1. HgIn2PbI3Cl (space group P1, No. 1), Cm order with 37% unlike pairs: MACE-MPA-0 (machine-learned potential) energy relative to the Cm order with 42% unlike pairs -3.599 meV/atom